Mg2ScNbO6 [R3]; r²SCAN; computed VBM–CBM gap 4.28 eV
trigonal C2 Ga2 Ti3 V1 [P3m1]; HSE (remark: without LO-TO splitting); ω_max(Γ) 685 cm-1
hexagonal C2 S1 Si1 Ti4 [P-6m2]; PBEsol+DMFT; largest screened d-shell local moment in the paramagnetic phase 0.071 μ_B; largest equal-time local magnetic moment of any d shell 1.560 μ_B; quasiparticle mass enhancement 1/Z 1.103
trigonal S3 Se1 Zr2 [P-3m1]; MACE-MPA-0+D3(BJ) (machine-learned potential); atomic volume 22.7 Å^3/atom